* L12 TiAl3, (2 2 1) facet: DFT-r2SCAN work function 4.2 eV
* Zr6TiN6H2 in R-3m: DFT-r2SCAN logarithmic mean energy of the phonons that couple in r2SCAN 29.1 meV, London penetration depth without defects 49 nm, coherence length without defects in r2SCAN 48 nm, spread of the superconducting gap over the Fermi surface in r2SCAN 43 %, product of λ and the phonons' mean square energy in r2SCAN 1286 meV²
* In8SbAs7 in F-43m, no. 216: r²SCAN+rVV10, with independent particles film's extinction coefficient k at 365 nm 1.39, film's refractive index n at 365 nm 3.42
* PdAl3O6H2 in P-3m1, no. 164: DFT-r2SCAN (remark: the magnetic order is undecided) largest atomic moment 0.09 μB, magnetisation 0.01 T, size of the spin polarisation at Fermi level 7 %, lead of parallel spins over the best other order 0.0 meV per magnetic atom
* BaMgAg4 in Cmmm, (010) surface: DFT-r2SCAN surface energy 0.8 J/m²
* AgInTeSe in I212121: r²SCAN+rVV10 shear modulus 13 GPa, Young's modulus 35 GPa
* ScSe in P63/mmc: linear response in r²SCAN electron-phonon coupling λ in r2SCAN 0.60
* Sc2Pt2GeTe in I-42d, no. 122: DFT-r2SCAN shear modulus 50 GPa, Young's modulus 131 GPa
* Zr6N7 in R-3, (3-2-12) surface: DFT-r2SCAN surface energy 1.4 J/m²
* Cu4Al4Si7P12Se4 in P1, no. 1: MPB, on r²SCAN with the gap of HSE06 least pitch of two waveguides at 1310 nm 1021 nm
* Mg5ZnSn6Sb12 in P1, no. 1: DFT-HSE06 theoretical band gap 0.9 eV
* KTl3Cu4O4 in Cm, no. 8, temperature: 300, bands: hse06, carriers: holes, doping: 19: AMSET without the carriers' screening of phonons (r²SCAN's bands fitted to HSE06's, with spin-orbit coupling) Seebeck coefficient with 10¹⁹ holes per cm³ at 300 K by AMSET 358 μV/K, peak power factor with holes at 300 K by AMSET 2.8 μW/(cm K²), peak power factor with holes at 300 K by AMSET along the best axis 4.7 μW/(cm K²), ratio of the best axis's peak power factor with holes at 300 K by AMSET to the worst axis's at that doping 3.7, peak figure of merit with holes at 300 K for an assumed lattice 0.07
* Y4Rh3PtSbTe3 in R3m, no. 160, temperature: 600, bands: hse06, carriers: holes, doping: 19: phonons at Γ and the response to a field (r²SCAN+rVV10) static permittivity, as AMSET was given it 20.3, polar phonon's effective energy 22 meV
* Pb4Lu2O7 in Iba2: r²SCAN with independent particles and HSE06's gap, at long wavelengths long-wave birefringence by independent particles 0.021, long-wave refractive index by independent particles 2.23
* Li2PtIn in F-43m, no. 216: DFT-r2SCAN width of the hyperbolic range of photon energy 0.00 eV, chroma C* 21, lightness L* 89, redness a* -4, yellowness b* 20, least plasma energy over polarisations 7.21 eV
* Al2Ti2GeO9 in C2/c, no. 15: HSEsol magnetic moment 0.0 μB per atom
* Cs2HgGeTe4 in Fddd, no. 70, temperature: 300: Boltzmann equation in r²SCAN+rVV10 mean width of the phonons, as a share of their frequency, at 300 K by the Boltzmann equation in r2SCAN 8.20 %
* ScGa2 in Imma, no. 74: DFT-r2SCAN density 5.77 g/cm³, energy above competing phases -17 meV/atom, cohesive energy 3.86 eV/atom, states at Fermi level 0.51 per eV per atom
* Ge2Te3 in R-3, no. 148: r²SCAN+rVV10 exfoliation energy 17.4 meV/Å²
* Li2GeSe3 in Cc, no. 9: r²SCAN+rVV10 formation energy -0.9 eV per atom
* Sr4Bi3PaO12 in P-1, no. 2: DFT-HSE06 formation energy -2.3 eV per atom
* Ba2In2O4(O2) in Amm2, no. 38: r²SCAN, at 300 K with vibrations volume at 300 K with vibrations by r2SCAN 15.73 Å³ per atom
* GaSiTe in R-3m, no. 166: an independent-particle absorption spectrum (r²SCAN+rVV10, shifted to HSE06's gap) (remark: by direct transitions alone, 1.27 eV above the indirect gap) photon energy at which absorption reaches 1 per μm 2.44 eV
* ZnI3 in C2, no. 5: r²SCANh static dielectric constant 7